First-principles data

An O atom (in ClMoO2; bonded to Mo) of the adsorbed product of the step O-H* + MoO2Cl2 → O-MoO2Cl* + HCl on hydroxylated h-La2O3(0001) with 10.0 OH nm⁻² (coverage 0.83 per nm²) was studied in r2SCAN ΔSCF on r2SCAN+rVV10 geometries (remark: not checked against measurements; one of several forms of this termination; the surface is metastable, as it has a lower form; the product may have lower forms), where its O 1s CLS in the initial-state approximation, relative to O bonded to Mo in isolated MoO2Cl2 molecules equals -2.46 eV.